According to PET-OMat-S+D3(BJ) (machine-learned potential), Kr (No. 225) (at 4 GPa) has a volume of 34.9 Å3/atom.
According to optB88-vdW, ordered GaP0.25As0.75 (No. 38) has a volume of 23.4 Å3/atom.